Task: estimate the ωB97M-V//PBE0-D3(BJ) result for the gas-phase reaction AlF3(PMe3) → AlF3 + PMe3 (remark: this method missed its lab check).
Answer: enthalpy of bond dissociation at 298 K 142.5 kJ/mol, reaction Gibbs free energy at 298 K and 1 bar 99 kJ/mol, reaction Gibbs free energy at 500 K and 1 bar 66 kJ/mol and reaction Gibbs free energy at 700 K and 1 bar 34 kJ/mol

Task: estimate the B2GP-PLYP-D3(BJ)//ωB97X-D3(BJ) result for the gas-phase dissociative electron attachment e⁻ + Ge(OH)(acac) → Ge(OH) + acac⁻ (acac: acetylacetonato) (remark: not checked against measurements).
Answer: 0 K thermochemical threshold energy 1.40 eV

Q: What does r²SCAN give for the H-C pair (H_i–C_O) in β-gallium sesquioxide (charge +3, at a 3-fold site of O, C1 but nearly Cs symmetry, local vibrational mode: the 5th highest of 5) (remark: its lab check passed, but had no case like this; may lie within the host's longitudinal optical band)?
A: The wave number within the harmonic approximation is 827 cm-1.

Task: estimate the PBE0-D3(BJ)//ωB97X-D3(BJ) result for the dissociation of ReOF into ReF and O in the gas phase (remark: not checked against measurements; a ground state's spin is unsure).
Answer: energy required to break the bond at T = 0 K 6.62 eV

Q: What does LAK on r2SCAN geometries give for an In atom (bonded to 5 O at 2.08 to 2.23 Å) in amorphous mixed oxide of indium, gallium and zinc in the atomic proportions 4:1:1 (defect-free, quenched sample 1) (remark: such values missed their lab check, which had only other elements; a learned potential made the glass)?
A: The ¹¹⁵In quadrupolar coupling constant C_Q is 263 MHz.

Task: estimate the RPBE//r2SCAN+rVV10 result for the removal of one surface atom as Ti(g) on initially bare TiN(111), ending in Ti, after replacing 3.2 N per nm² by 3 Cl each (0.93 nm² cell) (remark: not checked against measurements; an upper bound; r2SCAN+rVV10's magnetism here may be an artefact).
Answer: E_removal (easiest site found, any ligands from the surface) 6.06 eV

Task: estimate the LDA result for monoclinic (P21/c) HfO2 with Mg on 3.12% of the cation sites and compensating vacancies on 1.56% of the O sites (clamped to the polar phase's (001) plane at -3% biaxial strain, in its own lowest orientation, one quasi-random Hf31MgO63 cell) (remark: not checked against measurements).
Answer: mean static k value at fixed strain 16.2, static ε_zz at fixed strain, z along the film normal, the long axis along z and the twofold axis normal to z 14.1, orientationally averaged ε_∞ 4.97, minimum principal static dielectric constant (clamped, constant strain) 13.8, intermediate principal static dielectric constant at constant strain 16.9 and highest principal static k value at fixed strain 18.0

Task: estimate the CCSD(T)//PBE0-D3(BJ) result for the gas-phase reaction [InMe2(NMe2)]2 → 2 InMe2(NMe2) (remark: not checked against measurements).
Answer: enthalpy of dissociation at 298 K 210.9 kJ/mol

Q: What does rev-vdW-DF2 give for SiHF3* → SiF3* + H* on the Si-terminated Mo3Si(110) surface (remark: this method missed its lab check)?
A: The forward activation barrier from the adsorbed reactant is 0.01 eV and the transition-state energy referenced to the vapor-phase reactant is -0.77 eV.

Q: What does transition-state theory on PBEsol give for a stepped Rh(100) surface with a single Ir adatom at a close-packed step (remark: the same calculation in r2SCAN+rVV10 missed its lab check on barriers)?
A: The ledge-diffusion hop rate per path along the step bottom at 25 °C is 0.00032 s⁻¹, the ledge-diffusion hop rate per path along the step bottom at 100 °C is 0.53 s⁻¹, the ledge-diffusion hop rate per path along the step bottom at 250 °C is 2500 s⁻¹ and the ledge-diffusion hop rate per path along the step bottom at 400 °C is 280000 s⁻¹.

Task: estimate the GGA-PBEsol result for lanthanum nickel silicide (LaNi4Si) in Cmmm, No. 65 (r2SCAN structure, axes c < a < b).
Answer: a-axis ρ₀λ figure of merit in the constant-mean-free-path approximation 16.4 ×10⁻¹⁶ Ω m², ρλ along the b axis at constant λ 9.52 ×10⁻¹⁶ Ω m², ρλ along the c axis at constant λ 11.6 ×10⁻¹⁶ Ω m² and resistivity × mean free path (constant MFP, based on direction-averaged conductivity) 11.9 ×10⁻¹⁶ Ω m²

Task: estimate the r2SCAN+rVV10 result for a shorted BaTiO3-based FeCAP (P4mm phase, (001) orientation) with Pt(001) electrodes (17 cation planes thick, ending in BaO, at -2% biaxial strain, fcc Pt strained to fit the film, abrupt single-domain model, at the interface that the polarization points away from) (remark: not checked against measurements).
Answer: density of atomic contacts across the interface between film-side O and electrode-side Pt 6.6 per nm², shortest contact distance between film O and electrode Pt atoms 2.06 Å, average O(film)–Pt(electrode) contact distance 2.06 Å, density of atomic contacts across the interface between film-side Ba and electrode-side Pt 33.1 per nm², shortest contact distance between film Ba and electrode Pt atoms 2.95 Å and average Ba(film)–Pt(electrode) contact distance 3.57 Å

Task: estimate the PBEsol on HSE06 geometries result for the N-Li pair (NO–LiZn) in InGaZnO4 (indium gallium zinc oxide) in P2/m, No. 10 (Ga and Zn ordered in rows, charge +3, spin 1/2, on the O site with 2 Ga and 2 Zn at a mean 1.99 Å, about C1 symmetry, nucleus: Li with 2 O at 1.74 to 1.80 Å, 1 N at 1.86 Å and 1 Ga at 2.59 Å, part of the defect, 1.86 Å from the atom with the most spin).
Answer: ⁷Li isotropic hyperfine coupling constant 20.7 MHz, ⁷Li dipolar hyperfine coupling T (A∥ = a_iso + 2T) 4.39 MHz, e²qQ/h for ⁷Li -0.34 MHz and spin-up minus spin-down electron count in the atom's Voronoi cell 0.027 electrons

Q: What does r²SCAN give for a self-supporting film (orientation (0001), thickness 1.75 nm) of MoP (molybdenum monophosphide) in P-6m2, No. 187 (11 atomic layers, both faces Mo-terminated, with 5.5 H atoms/nm² adsorbed in an ordered layer on the top face) (remark: this method missed its lab check on elements' work functions)?
A: The average work function of the top and bottom surfaces is 4.15 eV.

Q: What does r²SCAN give for tetragonal (P42/nmc) Hf0.5Zr0.5O2 with Si on 6.25% of the cation sites (clamped to the polar phase's (001) plane at +2% biaxial strain, in its own lowest orientation, one quasi-random Hf15Zr15Si2O64 cell) (remark: the same calculation in r2SCAN+rVV10 missed its lab check; the tetragonal cell is distorted, and is tetragonal only on average)?
A: The mean static k value at fixed strain is 21.6, the clamped out-of-plane static dielectric constant with the c axis lying in the film plane is 23.8, the minimum principal static dielectric constant (clamped, constant strain) is 17.6, the intermediate principal static dielectric constant at constant strain is 23.0 and the highest principal static k value at fixed strain is 24.3.

Q: What does RPBE on rescaled r2SCAN geometries give for H at an interstitial site (H_i) in W2C (tungsten hemicarbide) in P-31m, No. 162 (most stable site, H taken from H2 gas) (remark: not checked against measurements)?
A: The dissolution energy neglecting zero-point vibrations is 0.74 eV and the impurity solution energy after r2SCAN zero-point correction is 0.71 eV.

Task: estimate the LAK on r2SCAN+rVV10 geometries result for vanadium-doped 2H-WSe2 (P63/mmc) at a doping level of 3.2×10²⁰ atoms/cm³ (2% W-site substitution) (bulk layered crystal, periodic array of neutral dopants, at the undoped r2SCAN+rVV10 lattice, no spin-orbit coupling) (remark: not checked against measurements).
Answer: shift of the valence band maximum on doping, referenced to the host atomic cores 0.055 eV, spectral weight P_Km(k) of the valence band edge state 96 %, atom-projected weight of V at the valence band edge E_V 5.8 %, energy shift of the bottom of the conduction band on doping, with the cores of the host atoms lined up 0.019 eV, remaining spectral weight at the bottom of the conduction band 99 % and vanadium character of the conduction band edge 1.9 %

Q: What does CCSD(T)//ωB97X-D3(BJ) give for the gas-phase oxidative addition Pt(CH2CHCH2)2 + NH3 → PtH(CH2CHCH2)2(NH2) (remark: the same calculation in ωB97M-V missed its lab check on transition metals' reaction enthalpies)?
A: The enthalpy of reaction at 298 K is 117.1 kJ/mol.

Task: estimate the HSE06 on r2SCAN+rVV10 geometries result for perovskite CaTiO3 with 1 Ca vacancy and 1 O vacancy in 8 formula units (lowest arrangement found, stress-free, space group P1) (remark: not checked against measurements; functionals give different space groups).
Answer: computed electronic band gap 4.07 eV

Task: estimate the one-shot HSE06 on r2SCAN+rVV10 orbitals and geometries result for a free-standing (101) slab of tetragonal (P42/nmc) HfO2 with 8 cation layers (indexed on a 3.6 × 3.6 × 5.2 Å cell, in-plane lattice relaxed, with areas as cut, bare) (remark: not checked against measurements; the film left that phase as it relaxed, and what it became depends on the search; the k-mesh can miss a band edge).
Answer: ionisation potential averaged over the two faces 7.90 eV, E_vac − E_CBM averaged over both faces 1.91 eV and computed electronic band gap (counting any surface states) 5.99 eV

Task: estimate the detailed balance with unit sticking on optB88-vdW//rev-vdW-DF2 result for SiH3CH2CHCH2 adsorbed at the (011) face of PtSi with Si termination (axis convention b < a < c) (remark: the same calculation in rev-vdW-DF2 missed its lab check on binding energies).
Answer: log10 k_des(200 °C) in s⁻¹ 0.7, log10 k_des(300 °C) in s⁻¹ 3.8 and log10 k_des(400 °C) in s⁻¹ 5.9

Q: What does LC-ωPBE-D3(BJ)/SMD//B3LYP-D4 with no outer waters and a literature proton hydration energy give for the aqueous equilibrium [Y(OH)(H2O)7]²⁺ ⇌ [Y(OH)2(H2O)5]⁺ + H2O + H⁺ (remark: the same calculation in ωB97M-V/SMD missed its lab check; the method's mean absolute error on like measurements is 4.1 log units)?
A: The acid ionization constant (pK_a) at 25 °C is 10.0.

Q: What does r2SCAN-D4/SMD//B3LYP-D4 with no outer waters give for the aqueous conversion of [Ti(C2O4)(OH)2(H2O)2] (distorted octahedral, singlet, ligand bound by 2 carboxyl O) to [Ti(C2O4)(OH)2(H2O)] (trigonal bipyramidal, singlet, ligand bound by 2 carboxyl O) (balanced by liquid water; ligand, in any protonation state: oxalate) (remark: not checked against measurements)?
A: The Gibbs energy change under standard-state conditions at 25 °C is 17.9 kJ/mol.

Q: What does HSE06 on r2SCAN+rVV10 geometries give for two-layer HfSe2 with antiparallel alignment and atomic planes ordered AbC AcB from bottom to top (under a vertical pressure of 8 GPa, sites lettered from the bottom, anions in capitals) (remark: not checked against measurements)?
A: The V_top − V_bottom (mean electrostatic potential at each layer's atoms) is 49.3 mV.

Task: estimate the HSE06-D3(BJ)//r2SCAN+rVV10 with a ωB97M-V cluster correction result for the reaction GaCl3(g) → GaCl2* + Cl* (dissociative adsorption) at the two atoms of one dimer (bare Ge and bare Ge) on otherwise chlorine-covered germanium (001)-(2×1) surface (2.56 nm² cell) (remark: r2SCAN+rVV10 missed its lab check on barriers; a higher saddle may lie on the way; a lower path may exist; the saddle covers only a later part of the step).
Answer: energy barrier measured from the start of the path 0.01 eV, apparent activation energy (TS relative to the separated reactants) -1.71 eV and reverse barrier height E_b,rev 0.10 eV

Q: What does PBE0-D3(BJ)//ωB97X-D3(BJ) give for the gas-phase dissociative ionization e⁻ + Si(NMe2)(OMe)3 → Si(NMe2)(OMe)2 + OCH3⁺ (rearranged) + 2 e⁻ (remark: not checked against measurements)?
A: The 0 K thermochemical threshold energy is 12.31 eV.

Task: estimate the RPBE//r2SCAN+rVV10 result for the etch step (*Si)SiBr3 → *SiBr + SiBr2(g) (SiBr2 leaving; once the site has reacted with 2 HBr) on (2×1) Si(100) with Br on every dimer atom, one each (1.18 nm² cell) (remark: r2SCAN+rVV10 missed its lab check on barriers; includes the strain of a crowded layer).
Answer: activation energy 0.77 eV and E_a,rev (from the adsorbed products) 1.75 eV

Task: estimate the a mean-field microkinetic model on rev-vdW-DF2 (worse than guessing on published processes) result for thermal ALD of Ir on Ir(111) from Ir(Me-amd)(CO)2, then O2 (doses: 10 Pa for 2 s then 100 Pa for 10 s, with 5 s purges, Me-amd: N,N'-dimethylacetamidinate) (remark: this model missed its lab check; the model has no sink for the precursor's carbon, so any that stays limits growth; by-products leave only because the model's crowding weakens their binding; unlimited, CVD-like growth from an endless supply of gas, with solid C favoured; the outcome rests on a by-product's vapour pressure, which is very unsure).
Answer: net Ir deposition per ALD cycle at 400 °C 170 atoms/nm²

Q: What does a collision-limit estimate on ωB97M-V//PBE0-D3(BJ) give for the gas-phase reaction Zr(SiMe3)(OMe)3 → Zr(OMe)3 + SiMe3 (remark: not checked against measurements)?
A: The log10 of an upper bound on the high-pressure rate constant in s⁻¹ at 200 °C is -8.4, the log10 of an upper bound on the high-pressure rate constant in s⁻¹ at 300 °C is -3.6 and the log10 of an upper bound on the high-pressure rate constant in s⁻¹ at 400 °C is -0.2.

Task: estimate the r2SCAN+rVV10//rev-vdW-DF2 result for an adlayer of NO on Si-terminated tetragonal WSi2(112) (1.24 nm² cell) (remark: not checked against measurements).
Answer: average adsorption energy per adsorbate at a coverage of 0.8 nm⁻² (negative if bound) -2.72 eV

Q: What does optB88-vdW//rev-vdW-DF2 give for the splitting of CH3NCH2* into CH3N* and CH2* on the CoSi2(111) surface with silicon as the outermost layer (remark: not checked against measurements)?
A: The surface reaction energy ΔE, each adsorbate in its own cell is 0.26 eV.

Q: What does rev-vdW-DF2//r2SCAN+rVV10 give for the reaction [C4H8O]H* + HfCl4 → [C4H8O]HfCl3* + HCl at a full inhibitor layer of butanal (bound by butanal + H* → C4H9O*; 3.0 per nm²) on hydroxylated monoclinic ZrO2(-111), with 4.5 bridging OH per nm² (1.33 nm² cell) (remark: not checked against measurements; the separated products may be too high)?
A: The reaction energy from the separated reactants to the separated products is -1.09 eV.